First-principles data

Formula  Case  Method  Remark  Free energy of reaction (each gas at 1 bar, 25 °C) [eV]  Free energy of reaction (each gas at 1 bar, 400 °C) [eV]  Free energy of reaction (each gas at 1 bar, 900 °C) [eV]
non-crystalline WO3  reaction W-O + H2O → W-OH + H-O of one molecule with one W-O bond, scission of a representative 1.83 Å bond, with 6 O around the attacked tungsten and 2 W subtending 112° at the leaving oxygen  r²SCAN+rVV10  this method missed its lab check on reaction energies; a learned potential made the glass; its cells are open ones, with large voids; the search is unsure in glasses with a metal; the attacked bond doesn't fully break  0.50  1.13  1.93